optB86b-vdW on r²SCAN geometries run on hexagonal WC (tungsten carbide) in P-6m2, hexagonal, titanium impurity atoms dissolved, rich limits set by the pure elements or spontaneous vacancies, ignoring other compounds (remark: the same calculation in r2SCAN missed its lab check; may not be converged with the cell's size; this route is in doubt) finished: Q (V_W mechanism, equilibrium, W-rich, from the most stable site) = 9.96 eV, equilibrium activation energy Q for diffusion via W vacancies in the C-rich limit, measured from its lowest-energy site = 9.47 eV
r²SCAN run on amorphous In-Ga-O with In:Ga = 1:5, O atom (bonded to 3 Ga; 3.50 Å from the defect) at interstitial H (charge -1; as a hydroxyl; nearest metals In at 2.5 Å, Ga at 2.6 Å, Ga at 2.6 Å, In at 3.0 Å and Ga at 3.2 Å) (remark: not checked against measurements; a learned potential made the glass; metals trap two of the electrons, and in HSE06 such forms are almost never as stable as charge +1; without the cell's charged background, about 0.2 eV higher per unit of positive charge; with the core hole its sign may differ) finished: initial-state ΔBE(O 1s) vs. the O mean in the defect-free film = 0.20 eV, initial-state ΔBE(O 1s) vs. the same atom without the defect = 0.02 eV
RPBE on r²SCAN geometries run on Zr in P63/mmc, dissolved Pt (remark: the same calculation in r2SCAN missed its lab check on differences between solutes) finished: equilibrium activation energy for diffusion by the vacancy mechanism, relative to its most stable site = 2.70 eV
LAK on r²SCAN geometries run on a-InGaZnO (In:Ga:Zn = 3:1:1), In atom (bonded to 6 O; 3.90 Å from the defect) at interstitial H (charge -1; as a hydroxyl; nearest metals Ga at 2.4 Å, Zn at 2.5 Å, In at 2.6 Å, In at 2.8 Å and In at 2.9 Å) (remark: such values missed their lab check, which had only other elements; a learned potential made the glass; it may ionize in a larger cell; metals trap two of the electrons, and in HSE06 such forms are almost never as stable as charge +1; includes a lasting rearrangement of the glass) finished: ¹¹⁵In NQCC (C_Q) = 135 MHz
HISS run on O interstitial near the amorphous Al2O3/amorphous InGaZnO4 interface, 0.5 Å into the amorphous InGaZnO4 from interface 2, bonded to 1 O + 1 Zn at charge +2, bonded to 1 Al + 2 In + 1 Zn at charge -2, Fermi level at the VBM of amorphous InGaZnO4, against O2 molecules (remark: one site in one model; includes a wider rearrangement of the stack; not converged with the cell's size; its depth differs with its charge; not checked against measurements) finished: defect formation energy in charge state -2 = 4.94 eV
r²SCAN run on HfZrO4 in Pc, C on O's site next to La on Hf's site, polar orthorhombic phase, Hf and Zr in alternate (001) planes, charge +1, at a 4-fold site of O, C1 symmetry finished: ⟨d(C–O)⟩ over 2 O neighbors of the defect C = 1.492 angstrom, total spin magnetic moment = 0 Bohr magnetons
r²SCAN+rVV10 run on bare monoclinic-phase HfO2(-111), reaction N2H4 → NHNH2* + H* (dissociative adsorption), 1.31 nm² cell (remark: charges from the smooth valence density) finished: Bader charge summed over the atoms from the gas phase, transition state = 0.06 e, q_Bader of the atoms that came from the gas, with the products adsorbed = 0.06 e
rev-vdW-DF2//r²SCAN+rVV10 run on diamond(111), with one H on each top C atom, after replacing 4.6 H per nm² by Cl, reaction H(surface) + 1/2 Cl2(g) → Cl(surface) + 1/2 H2(g), 0.88 nm² cell (remark: r2SCAN+rVV10 missed its lab check on metals) finished: average reaction energy from zero to this coverage = -0.28 eV
PBEsol on HSE06 geometries run on bixbyite In2O3, N_O, charge +2, spin 1/2, about C1 symmetry, nucleus: In with 5 O at 2.11 to 2.23 Å and 1 N at 2.32 Å, 2.32 Å from the atom with the most spin finished: CQ(¹¹⁵In) = 136 MHz, ∫(ρ↑ − ρ↓) dV over the atom's Voronoi cell = 0.000 electrons
GGA-PBEsol run on H-passivated Ge(111) surface with one H bonded to each top-layer Ge, band of the antisymmetric deformation of CH3 bonded to N (mixed with the umbrella of CH3 bonded to N; 12 modes per cell) at the reacting site after the step Ge-H* + Hf(NMe2)4 → Ge-Hf(NMe2)3* + HNMe2, 1.2 nm² cell (remark: the product may have lower forms) finished: intensity-weighted centroid of the harmonic frequencies = 1412 cm-1
LAK on r²SCAN geometries run on InGaZnO4 (R3m) with B on 11.1% of the Zn sites (1.4×10²¹ cm⁻³), crystal with Ga and Zn in separate layers, periodic array of neutral dopants, at the undoped r2SCAN lattice, site symmetry m, no spin-orbit coupling (remark: not checked against measurements; another form is close in energy, and other methods may prefer it) finished: number of delocalised electrons contributed per dopant = 1
r²SCAN ΔSCF on r²SCAN+rVV10 geometries run on SiO2(101) (α-cristobalite, single SiOH: 4.9 nm⁻²), S atom (in ClHSSb; bonded to H and Sb; accepting an H bond from O) of the adsorbed product of the step O-SbCl2* + H2S → O-SbCl(SH)* + HCl (earlier: SbCl3 binds at O-H and loses Cl as HCl), coverage 0.61 per nm² (remark: not checked against measurements; the product may have lower forms; less sure, as electrons probably drifted into a level that the hole pulls down) finished: S 2p3/2 core-level shift with respect to S bound to 2 H atoms in gaseous H2S = -1.62 eV, screening contribution to the S 2p3/2 binding energy shift with respect to S bound to 2 H atoms in gaseous H2S = -2.01 eV
r²SCAN with HSE06 band edges run on zinc-blende ZnS in F-43m, interstitial Ag (remark: a lower state may be missing; less sure for a partly filled d or f shell; the host's gap may be too narrow) finished: (+/-) transition level above the valence band = 3.12 eV, (+/-) transition level below the conduction band = 0.26 eV
optB88-vdW//rev-vdW-DF2 run on CH3 on Cp-precovered Mo(321) (2.4 Cp/nm²), 1.67 nm² cell (remark: the same calculation in rev-vdW-DF2 missed its lab check on clean surfaces; the layer has a lower arrangement that the search missed) finished: ΔE_ads (negative for stable adsorption) = -2.37 eV
GGA-PBEsol run on cubic InAs (indium arsenide) in F-43m, cubic, in tension along [221], other stresses relaxed (remark: the same calculation in r2SCAN missed its lab check) finished: tensile σ_ideal (first true-stress peak) = 9.28 GPa
optB88-vdW//rev-vdW-DF2 run on CHOH adsorbed on Ru(10-15) precovered with 0.6 cymene per nm², 1.69 nm² cell, cymene: p-cymene (remark: the same calculation in rev-vdW-DF2 missed its lab check on clean surfaces; the search may have missed a lower arrangement of the layer) finished: E_form (ref. CH4(g), H2O(g), H2(g)) = 0.79 eV
HSE06 + one-dimensional multiphonon theory run on alpha-quartz GeO2, Vac_Ge, net spin 1 μB at charge -1 and 0 μB at charge -2, in a metastable form at charge -1 (remark: one charge is never the lowest (negative U); the carrier changes its orbital on the way; one vibration describes it poorly; such values missed their lab check badly, and real capture can be far faster) finished: electron capture cross-section σn at 300 K via direct multiphonon emission, defect charge q = -1 before capture = 2.7e-21 cm², electron capture cross-section σn at 150 K via direct multiphonon emission, defect charge q = -1 before capture = 1.2e-22 cm², electron capture cross-section σn at 450 K via direct multiphonon emission, defect charge q = -1 before capture = 1.5e-20 cm², direct multiphonon electron capture coefficient at 300 K for the defect in charge state -1 = 4.9e-14 cm³/s, activation energy of the electron capture cross-section near 300 K, charge state -1 = 0.11 eV
HSE06 + a hydrogenic model with r²SCAN's band mass run on cubic Al4Sb3As in P-43m, cubic, Si_As, an ordered alloy (remark: spin-orbit coupling matters here, and is left out; not checked against measurements) finished: (0/-) acceptor level above the valence band = 0.06 eV, (0/-) acceptor level below the conduction band = 1.37 eV
ωB97M(2) with measured sublimation enthalpies and rev-vdW-DF2's formation energy of the solid run on reaction ScCp3(g) + SiH3CH3(g) → ScSi(s) + 43/14 CpH(g) + 9/14 CH4(g) (remark: the same calculation in ωB97M-V missed its lab check) finished: reaction enthalpy at 298 K = 1.81 eV
rev-vdW-DF2 run on unmodified cobalt (0001), ordered monolayer of the carboxylic acid C7HF5O2 (R-COOH → RCOO* + ½ H2, R = pentafluorophenyl), 3.17 molecules per nm², 2 per cell (remark: this kind of calculation missed its lab check) finished: monolayer thickness d between the uppermost atoms of the uncoated substrate and of the molecules, neglecting H = 8.2 angstrom
rev-vdW-DF2//r²SCAN+rVV10 run on CuCl2(001), reaction Cu(NH2)2* → Cu vacancy + Cu(NH2)2(g) at a top Cu atom (originally bonded to 4 Cl), 1.67 nm² cell (remark: not checked against measurements; a lower magnetic state may exist; another spin state is close in energy; its electronic state is in doubt) finished: desorption energy (E_des) of the etch product = 3.29 eV
LDA run on Y-doped polar orthorhombic HfO2 (Pca2₁) with Y on 12.5% of cation sites, compensating vacancies on 3.12% of O sites, and the dopants filling adjacent cation planes normal to b in turn, stress-free, Hf28Y4O62 cell, uniform polarization reversal with the polar and spacer layers swapping roles (remark: not checked against measurements) finished: ferroelectric switching barrier = 51.7 meV per formula unit, ΔE(reversed − initial), same dopant site occupancy = 39.8 meV per formula unit, spontaneous polarisation along c, taken as half the switched charge = 42.9 μC/cm²
PBEsol on HSE06 geometries run on amorphous HfO2 on amorphous SiO2, O vacancy with added 2 H (charge 0; 0.6 Å into the amorphous HfO2 from the interface; nearest its centre are H at 0.8 Å, H at 1.1 Å and Hf at 1.9 Å) in a stack (remark: atoms' shifts narrowly missed their lab check; one small model of the interface; includes a wider rearrangement of the stack) finished: defect-induced chemical shift of the oxygen 1s binding energy (initial state, one atom, lower-valued of 2 environments at 3.0 Å from the defect centre) = -0.05 eV, defect-induced chemical shift of the oxygen 1s binding energy (initial state, one atom, higher-valued of 2 environments at 3.0 Å from the defect centre) = 0.10 eV, defect-induced chemical shift of the oxygen 1s binding energy (initial state, one atom, 3rd highest value among 3 environments at 3.1 Å from the defect centre) = -0.30 eV, initial-state defect-induced O 1s BE shift (mean of 2 atoms, 3.1 Å from the defect's centre, 2nd highest of 3 sorts there) = -0.04 eV, initial-state O 1s BE shift due to the defect for the atom with the highest of 3 distinct values 3.1 Å from its center = 0.30 eV, initial-state shift in the 1s binding energy of one oxygen atom caused by the defect centered 3.3 Å away = 0.32 eV
transition-state theory on r²SCAN+rVV10 run on amorphous InGaZnO4, reaction Zn-O + H2 → Zn-H + H-O of one molecule with one Zn-O bond, at one 1.97 Å bond picked for a low transition state, with the attacked Zn bonded to 4 O, and the leaving O to 2 Zn and 2 In at angles of 84°, 113° and 166° to the bond (remark: not checked against measurements; a learned potential made the glass; the search is unsure in glasses with a metal; reducing the cations instead may be far more favourable; no tunnelling or back reaction) finished: base-10 logarithm of the unimolecular rate constant in s⁻¹ for reaction of the pre-reactive complex at 400 °C = 7.3, log10 of the rate in s⁻¹, normalized per bond, at the equilibrium gas loading for 1 bar and 400 °C = 0.0, base-10 logarithm of the unimolecular rate constant in s⁻¹ for reaction of the pre-reactive complex at 900 °C = 9.3, log10 of the rate in s⁻¹, normalized per bond, at the equilibrium gas loading for 1 bar and 900 °C = 2.8
HISS run on Se-substituted two-Si-backed N dangling bond in the interface region of Si2N2O on Si(001), 0.4 Å into the amorphous Si2N2O from interface 1 (remark: one site in one model; shallow levels aren't counted) finished: stable defect charge state q from VBM to CBM of Si = 0.00 e
r²SCAN+rVV10//rev-vdW-DF2 run on reaction CHC* → C2* + H* on Ru/Si-terminated CsCl-type RuSi(110) precovered with 14.4 Si per nm², 0.97 nm² cell (remark: the same calculation in rev-vdW-DF2 missed its lab check on clean surfaces' barriers; the surface itself rearranges; the barrier may be too high, as the path starts above the reactants' lowest state) finished: reverse Ea relative to isolated adsorbed products = 1.33 eV
r²SCAN run on GaSb in F-43m, Mg on Ga's site at the Sb core of the 90° Shockley partial, Burgers vector 1/6⟨112⟩, line along ⟨110⟩, glide plane (111), core structure: glide set, with the double-period reconstruction, one defect per 17.3 Å of line (remark: this method missed its lab check in Si; includes the potential of a charged line, which depends on the cell) finished: Eb to the dislocation (Eb > 0 attractive), EF − E_VBM = 0.07 eV = 0.62 eV, Eb to the dislocation (Eb > 0 attractive), EF − E_VBM = 0.35 eV = 0.62 eV
DD-PBE0 on HSE06 geometries run on GaN (gallium nitride), Rh_Ga, charge 0, spin 1, about C3v symmetry, nucleus: Ga with 4 N at 1.94 to 1.95 Å, 6.39 Å from the atom with the most spin, mean of 6 alike (remark: the isotropic part lacks core polarization) finished: ⁶⁹Ga isotropic hyperfine coupling = 2.84 MHz, Ga-69 dipolar hyperfine constant A_dip (A∥ = A_iso + 2A_dip) = 0.28 MHz
optB88-vdW//rev-vdW-DF2 run on Ir(CH2CHCH2)(CO)3* → Ir(CO)3* + CH2CHCH2* on Ir(211) precovered with 7.7 O atoms/nm², 1.82 nm² cell (remark: the same calculation in rev-vdW-DF2 missed its lab check on clean surfaces' barriers; an adsorbed state may be short-lived; it may split as it lands; the barrier may be too high, as the path starts above the reactants' lowest state; a lower path may have been missed) finished: activation energy from the adsorbed reactant = 1.12 eV
r²SCAN run on 1.4×10²¹ cm⁻³ Cd-doped InAlP2 (P-4m2 host, Al-site dopant fraction 12.5%), ordered alloy, periodic array of neutral dopants, at the undoped r2SCAN lattice (remark: not checked against measurements) finished: direction-averaged linear strain of the lattice at zero stress = 0.443 %, c-axis lattice strain upon cell relaxation = 0.250 %, lattice strain ε⊥c for an unconstrained cell = 0.540 %, doping-induced linear strain coefficient β (ε = βN) = 3.26 Å³, computed energy gap change attributable purely to doping-induced lattice strain = 0.033 eV
r²SCAN run on As dangling bond (backed by one Al, one Ga and one In) with Se in place of the As near the interface of Al2O3 on As-terminated In0.5Ga0.5As(001), 1.1 Å into the In0.5Ga0.5As from interface 1, the upper As-terminated (001) face of In0.5Ga0.5As against Al2O3 (remark: one site in one model; not checked against measurements) finished: passivation reaction energy (negative if exothermic) exchanging atoms with trigonal Se and grey As (Fermi level at mid-gap of In0.5Ga0.5As) = -1.08 eV
r²SCAN+rVV10//rev-vdW-DF2 run on Cl adatom on Si-terminated NiSi2(111) at an Si precoverage of 13.0 nm⁻², 1.15 nm² cell (remark: the same calculation in rev-vdW-DF2 missed its lab check on clean surfaces) finished: ΔE_ads (negative for stable adsorption) = -3.60 eV, E_ads − E_ads(clean surface), positive if weaker = 0.07 eV